Br3La2O (space group C2/m) by r2SCAN+rVV10 → mean Bader basin volume V_Bader of La 22.1 Å³, mean Bader basin volume V_Bader of O 14.7 Å³, mean Bader basin volume V_Bader of Br 35.9 Å³
Am6MoO12 (space group R-3) by r²SCAN → mean Bader basin volume V_Bader of Am 17.6 Å³, mean Bader basin volume V_Bader of Mo 9.2 Å³, mean Bader basin volume V_Bader of O 13.5 Å³